At the r2SCAN level, GeTe$_{3}$Y (P$\bar{3}$1m) shows a magnetization M of 0.0 μB per atom.
At the r2SCAN level, Bi$_{4}$NaRe$_{16}$Ta$_{14}$Ti$_{4}$ (P4/mmm) shows a magnetization M of 0.0 μB per atom.
According to r2SCAN+rVV10, Br$_{2}$CTi$_{2}$ (R$\bar{3}$m) has a magnetization M of 0.0 μB per atom.
At the r2SCAN level, KO$_{3}$Re (Cmmm) shows a magnetization M of 0.0 μB per atom.
According to r2SCAN+rVV10, Bi$_{4}$S$_{5}$Te (P2/m) has a magnetization M of 0.0 μB per atom.
At the r2SCAN level, CaPd$_{5}$Zn$_{2}$ (I4/mmm) shows a magnetization M of 0.0 μB per atom.
According to r2SCAN, Ca2LaYGa2O8 (Pmc21) has a magnetization M of 0.0 μB per atom.
According to r2SCAN, ZrTi2N3 (Fddd) has a magnetization M of 0.0 μB per atom.
At the r2SCAN level, MoN$_{2}$Sr (P6$_{3}$/mmc) shows a magnetization M of 0.0 μB per atom.
At the r2SCAN level, BaCa$_{2}$N$_{6}$Si$_{2}$Sr$_{2}$ (C2/c) shows a magnetization M of 0.0 μB per atom.
According to PBEsol, magnesium tellurite (Pnma) has a magnetization M of 0.0 μB per atom.
At the r2SCAN+rVV10 level, TlInSb2 (I-42d) shows a magnetization M of 0.0 μB per atom.
At the r2SCAN level, TiCu4 (I4/m) shows a magnetization M of 0.0 μB per atom.
According to r2SCAN, titanium diarsenide (Pnma) has a magnetization M of 0.0 μB per atom.
At the r2SCAN+rVV10 level, HgS$_{4}$Ta$_{2}$ (R32) (remark: the magnetic order is undecided) shows a magnetization M of 0.1 μB per atom.
At the HSEsol level, CaHf$_{2}$O$_{7}$Si (Cmcm) shows a magnetization M of 0.0 μB per atom.